{"formula": "GaN(0001), with OH on three in four of the top Ga atoms and H2O on the rest", "case": "Al atom (in C2H6Al; bonded to 2 C, and to 2 O of the surface) of the adsorbed product of the step O-H* + AlMe3 → O-AlMe2* + CH4, coverage 0.95 per nm²", "xc": "HSE06 ΔSCF on r2SCAN+rVV10 geometries", "remark": "not checked against measurements; the slab has an unscreened polarization field; the surface is metastable, as it has a lower form; the product may have lower forms", "Al 2p3/2 binding energy shift relative to Al bonded to 3 C in gas-phase trimethylaluminum [eV]": -1.05}
{"formula": "3C-SiC", "case": "H_i–V_C complex, 3C polytype, charge 0, C2v symmetry, atom: the defect's H, with 2 Si as neighbours", "xc": "r²SCAN", "Si-H-Si angle [°]": 162}
{"formula": "single adsorbed aluminum atom on (111)-oriented nickel strained 1.5% in biaxial tension", "xc": "RPBE", "remark": "the same calculation in r2SCAN+rVV10 missed its lab check on metal adatoms", "Eb of the adatom relative to the free atom (negative = bound) [eV]": -3.511}
{"formula": "gallium zinc oxide (amorphous, 2 Ga per 1 Zn)", "case": "O atom (bonded to 2 Ga and 1 Zn; 2.81 Å from the defect) at interstitial H (charge -1; as H on metal; nearest metals Ga at 1.7 Å, Ga at 1.8 Å, Zn at 2.7 Å, Zn at 3.0 Å and Ga at 3.1 Å)", "xc": "HSE06 on r2SCAN geometries", "remark": "such values missed their lab check; a learned potential made the glass; usually not the lowest form at this charge", "C_Q (e²qQ/h) of ¹⁷O [MHz]": 5.42}
{"formula": "missing N atom near the interface of amorphous Al2O3 with amorphous Si3N4", "case": "layer: amorphous Si3N4, distance from interface 2: 1.2 Å, bonded atoms: 3 Si", "xc": "HISS", "remark": "one site in one model; the defect moves or rebonds away from this site; the same calculation in HSE06 missed its lab check", "effective correlation energy U_eff at charge state 0 [eV]": -0.33}
{"formula": "m-HfO2", "case": "W_Hf–Sr_Hf complex, charge -2, spin 1, about C1 symmetry, nucleus: W with 7 O at 1.95 to 2.24 Å, part of the defect and with the most spin", "xc": "PBEsol on HSE06 geometries", "remark": "transition-metal guests' couplings missed their lab check; much of the isotropic part may be the PAW potential's error; the PAW potential made test molecules' isotropic parts too large; the orbital term is left out, and may be large; the isotropic part lacks core polarization", "tungsten-183 isotropic HFCC [MHz]": -109}
{"formula": "wurtzite AlN", "sg": "P63mc", "case": "Os on Al's site, net spin 1 μB at charge 0 and 2 μB at charge -1", "xc": "HSE06", "configuration-coordinate difference ΔQ between the q = 0 and q = -1 equilibrium geometries [amu^½ Å]": 1.31, "maximum atomic displacement between charge states 0 and -1 [Å]": 0.12}
{"formula": "cubic Y2O3", "case": "Ti_Y center, ground-state structure at each charge state q", "xc": "HSE06", "remark": "the supercell may bias an open shell's anisotropy; not checked against measurements", "change in defect formation energy at -1.5% volumetric strain under hydrostatic deformation, charge state 0 [meV]": -150, "change in defect formation energy at +1.5% volumetric strain under hydrostatic deformation, charge state 0 [meV]": 143, "ΔEf at -2% biaxial strain in the (001) plane, lowest-energy defect orientation, q = 0 [meV]": -212, "ΔEf at +2% biaxial strain in the (001) plane, lowest-energy defect orientation, q = 0 [meV]": 180, "formation energy at -1% strain under [110] uniaxial stress relative to the unstrained crystal, charge state 0, energetically most favourable orientation [meV]": -47, "formation energy at +1% strain under [110] uniaxial stress relative to the unstrained crystal, charge state 0, energetically most favourable orientation [meV]": 33}
{"formula": "the reaction MoH(Cp)* → Mo(Cp)* + H* on Si-terminated Mo5Si3(110)", "xc": "optB88-vdW//rev-vdW-DF2", "remark": "the same calculation in rev-vdW-DF2 missed its lab check", "reaction barrier measured from the adsorbed reactant [eV]": 0.08}
{"formula": "Si–O bond cleavage in Si(OH)3-OSi(OH)3 (a cluster model of SiO2) by H3PO4 in aqueous solution", "case": "4 additional explicit water molecules, 1 M etchant, associative mechanism", "xc": "ωB97M-V/C-PCM//B3LYP-D4", "remark": "this method missed its lab check", "ΔG of the reactant complex vs. separated reactants (25 °C) [kJ mol⁻¹]": 20.2, "G_rel of the Si–O bond-forming, H-transfer transition state TS1 (25 °C, zero at separated reactants) [kJ mol⁻¹]": 63.4, "free energy ΔG of the reaction intermediate referenced to infinitely separated reactants (adduct, 25 °C) [kJ mol⁻¹]": 21.3, "Gibbs free energy of TS2 (Si–O bond cleavage with 4 H transfers) relative to the separated reactants at 25 °C [kJ mol⁻¹]": 76.2, "Gibbs free energy change from the separated reactants to the product complex at 25 °C [kJ mol⁻¹]": 12.1}
{"formula": "O-vacancy complex with 2 N in place of 2 neighboring O, near the interface between amorphous SiO2 and the amorphous InGaZnO4 beneath it", "case": "a-InGaZnO4 side of interface 1, d = 6.4 Å", "xc": "HSE06", "remark": "one site in one model; the defect moves or rebonds away from this site; this method missed its lab check", "14N isotropic hyperfine interaction at the main spin-bearing atom, charge state +1 [MHz]": 32.0}
{"formula": "gallium zinc oxide (amorphous, 1 Ga per 2 Zn)", "case": "O atom (bonded to 2 Ga and 1 Zn; 2.72 Å from the defect) at an O vacancy with one H 2.1 Å away (charge +1; as H on metal; the missing O was bonded to 3 Ga; the metals nearest to the vacant site are Ga at 1.9 Å, Ga at 2.2 Å, Ga at 2.4 Å, Zn at 2.6 Å and Zn at 2.7 Å)", "xc": "r²SCAN", "remark": "such values missed their lab check; a learned potential made the glass; the sign means little, as η is near 1", "C_Q (e²qQ/h) of ¹⁷O [MHz]": 5.48, "asymmetry parameter of the nuclear quadrupole interaction": 0.93}
{"formula": "the first transition state in the aqueous cleavage of the Si-B bond of SiH2(OH)-BH3⁻ (a cluster model of boron-doped silicon) by water (helped by H3PO4)", "case": "3 further explicit waters, etchant at 1 mol/L, direct path with no adduct; at this point: H transfer", "xc": "B3LYP-D4/C-PCM", "Si-B bond distance (bond to the leaving group) [Å]": 2.003, "magnitude of the imaginary frequency ν‡ [cm-1]": 501}
{"formula": "amorphous 5:1:3 indium-gallium-zinc oxide", "case": "In atom (bonded to 4 O; 3.31 Å from the defect) at interstitial H (charge -1; as a hydroxyl; nearest metals Zn at 2.5 Å, Zn at 2.8 Å, In at 2.8 Å, In at 2.8 Å and Zn at 2.8 Å)", "xc": "r²SCAN", "remark": "not checked against measurements; a learned potential made the glass; it may ionize in a larger cell; metals trap two of the electrons, and in HSE06 such forms are almost never as stable as charge +1; includes a lasting rearrangement of the glass; without the cell's charged background, about 0.2 eV higher per unit of positive charge; with the core hole its sign may differ", "initial-state indium 1s core-electron binding energy minus its mean value in the film without defects [eV]": 0.50, "initial-state indium 1s core-electron binding energy minus that of the same atom without the defect [eV]": 0.19}
{"formula": "clean Au(111)", "case": "ordered monolayer of the phosphonic acid C11H25O3P (R-PO(OH)2 → RPO3H* + ½ H2, R = undecyl), 3.43 molecules/nm², 1 per cell", "xc": "optB88-vdW on rev-vdW-DF2 geometries", "remark": "not checked against measurements; noisy by about 0.05 eV; without the herringbone reconstruction", "work function Φ of the uncoated substrate [eV]": 5.48}
{"formula": "bare C54-TiSi2(001)", "case": "surface Si atom (bonded to 2 Si and 3 Ti, and to S of the adsorbate; 0.1 Å below the adsorbate-free surface's top heavy atom) beside reacted SOCl2 (split into S (on Si and Ti), O (on Si and Ti) and 2 × Cl (on Ti)), coverage 0.64 per nm²", "xc": "r2SCAN on r2SCAN+rVV10 geometries", "remark": "the thin slab distorts; the surface is metastable, as it has a lower form; other products may be lower", "Q_Bader of Si (ground state) [e]": 0.06, "q_Bader(Si) with the core hole (hole charge included) [e]": -0.73}
{"formula": "Al3Hf", "sg": "I4/mmm", "case": "free-standing 0.63 nm diameter [001] nanowire, D022 structure, 16 atoms per repeat, as Al12Hf4", "xc": "r²SCAN", "remark": "partly reconstructed from the ideal cut; magnetic here, unlike the bulk, perhaps spuriously", "calculated Eg [eV]": 0.12}
{"formula": "Rh", "sg": "Fm-3m", "case": "cleavage through a sheet of Re on Rh sites in the (111) plane, 4.0 Re atoms/nm² (1 per 4 primitive surface cells), charge-neutral supercell, cleaved between atomic layers 2.19 Å apart", "xc": "r2SCAN+rVV10 on r2SCAN geometries", "remark": "not checked against measurements; r2SCAN probably overstates the clean faces' magnetism", "relaxed cleavage energy (sum over both faces) [J/m2]": 5.65}
{"formula": "A-type La2O3", "case": "Y_La–Hf_La complex, charge 0, spin 1/2, about C1 symmetry, nucleus: Y with 5 O at 2.22 to 2.43 Å, part of the defect, 3.58 Å from the atom with the most spin", "xc": "r2SCAN on HSE06 geometries", "Voronoi spin population of the atom [electrons]": 0.062}
{"formula": "the third transition state in the aqueous cleavage of the Si-N bond of SiF3-N(SiH3)2 (a cluster model of silicon nitride) by HF2⁻", "case": "4 further explicit waters, etchant at 1 mol/L, associative path; at this point: 2 H transfers", "xc": "B3LYP-D4/C-PCM", "Si-N bond distance (bond to the leaving group) [Å]": 1.887, "magnitude of the imaginary frequency ν‡ [cm-1]": 565}
{"formula": "NbN", "sg": "Fm-3m", "case": "in compression along [110], other stresses relaxed", "xc": "RPBE", "remark": "in r2SCAN the structure is unstable, or nearly so, even before it's strained", "compressive Cauchy stress at a compressive strain of 0.8% [GPa]": 1.77, "compressive Cauchy stress at a compressive strain of 2% [GPa]": 5.02, "compressive Cauchy stress at a compressive strain of 4% [GPa]": 11.0, "compressive Cauchy stress at a compressive strain of 5% [GPa]": 13.3, "compressive Cauchy stress at a compressive strain of 6% [GPa]": 15.2, "compressive Cauchy stress at a compressive strain of 6.5% [GPa]": 15.3}
{"formula": "AlF(N(CH3)2)2 adsorbed on the mixed Al–Ru termination of RuAl(110)", "xc": "rev-vdW-DF2", "remark": "this method missed its lab check on binding energies", "harmonic-oscillator adsorption free energy at 10 Pa, 200 °C [eV]": -1.33, "harmonic-oscillator adsorption free energy at 10 Pa, 300 °C [eV]": -1.02, "harmonic-oscillator adsorption free energy at 10 Pa, 400 °C [eV]": -0.71}
{"formula": "Re_3 adsorbed on TMS-functionalized α-cristobalite SiO2(101) (2.4 O-TMS and 2.4 OH groups per nm²)", "case": "most favorable stacked or standing-up configuration", "xc": "r2SCAN+rVV10", "remark": "may include a change of the surface itself; an atom lies within the surface", "minimum Re–Re distance within the cluster [Å]": 2.18, "nearest-neighbor distance to a surface H atom [Å]": 2.09, "Q_Bader of the cluster [e]": 0.19, "total Hirshfeld spin moment of the cluster [μ_B]": 1.0, "binding energy of the cluster to the surface, relative to the free cluster in the same frozen geometry (positive if bound) [eV]": 2.06}
{"formula": "β-Si3N4(0001) with 6.0 F and 6.0 NH per nm²", "case": "etch step (*N)SiF3 + H(g) → *NH + SiF3(g) (H• breaking the last Si-N back bond, from the N side; once the site has reacted with 2 HF), 1.50 nm² cell", "xc": "HSE06-D3(BJ)//r2SCAN+rVV10", "remark": "not checked against measurements", "ΔE_rxn with reactants and products at infinite separation [eV]": 0.24}
{"formula": "amorphous 2:3:1 indium-gallium-zinc oxide", "case": "O atom (bonded to 4 Ga at 1.87 to 2.14 Å), defect-free, melt-quenched sample 3", "xc": "r²SCAN", "remark": "such values missed their lab check; a learned potential made the glass", "C_Q (e²qQ/h) of ¹⁷O [MHz]": 2.67, "asymmetry parameter of the nuclear quadrupole interaction": 0.86}
{"formula": "uncovered (110) surface of TiO2 with the rutile structure", "case": "ordered monolayer of the phosphonic acid C11H26NO3P (R-PO(OH)2 → RPO3H* + H*, R = 11-aminoundecyl, H* on a surface anion), 5.23 molecules/nm², 2 per cell", "xc": "rev-vdW-DF2", "remark": "this kind of calculation missed its lab check; sensitive to the slab's thickness; not every molecule is bonded to the surface; protons moved, so the layer isn't quite the equation's product", "d_SAM (top uncoated-surface atom to top adsorbate atom, excl. H) [Å]": 16.5}
{"formula": "antiparallel stack of one upper CdCl2 layer and one lower GaSe layer with the AbbA AcB stacking pattern", "case": "stacking listed bottom to top, anions in uppercase, layers strained to a common in-plane lattice constant", "xc": "optB86b-vdW", "remark": "not checked against measurements", "electrostatic potential step Δφ across the slab (vacuum above minus below) [mV]": 15.4}
{"formula": "bare (100) surface of TiN", "case": "ordered monolayer of the phosphonic acid C11H26NO3P (R-PO(OH)2 → RPO3H* + ½ H2, R = 11-aminoundecyl), 4.48 molecules/nm², 2 per cell", "xc": "rev-vdW-DF2", "remark": "this kind of calculation missed its lab check", "d_SAM (top uncoated-surface atom to top adsorbate atom, excl. H) [Å]": 15.0}
{"formula": "gas-phase dissociative ionization e⁻ + PdCpH → PdCp⁺ + H + 2 e⁻", "xc": "r2SCAN-D4//ωB97X-D3(BJ)", "remark": "not checked against measurements", "0 K thermochemical limit for the reaction [eV]": 9.34}
{"formula": "gas-phase abstraction reaction of F atoms with AlH(CH3)2 to give AlH(CH2)(CH3) and HF", "xc": "PBE0-D3(BJ)//ωB97X-D3(BJ)", "H(products) − H(reactants) at 298 K [kJ mol⁻¹]": -149.8}
{"formula": "clean (010) surface of β-Ga2O3", "case": "surface Ga atom (bonded to 5 O, and to F of the adsorbate; 1.6 Å below the adsorbate-free surface's top heavy atom) beside reacted NF3 (split into NO (with O from the slab, with no bond to the surface) and 3 × F (on Ga)), coverage 0.73 × 10¹⁴ cm⁻²", "xc": "PBEsol ΔSCF on r2SCAN+rVV10 geometries", "remark": "its lab check passed, but had no case like this; the surface is metastable, as it has a lower form; other products may be lower", "gallium 2p3/2 core-electron binding energy shift (ΔCEBE) from the same level in the substrate [eV]": 0.49}
{"formula": "clean Si-Co-Si trilayer-terminated CoSi2(111)", "case": "C atom (in C8H24N4Ta; bonded to 3 H and N; one of 8 alike) of reacted Ta(NMe2)5 (split into C8H24N4Ta (on Co and Si) and C2H6N (on Si)), coverage 0.91 × 10¹⁴ cm⁻²", "xc": "RPBE ΔSCF on r2SCAN+rVV10 geometries", "remark": "not checked against measurements; other products may be lower", "C 1s XPS chemical shift vs. C bonded to 3 H and N in gas-phase Ta[N(CH3)2]5 (adsorbate-free surface work function added) [eV]": -0.18}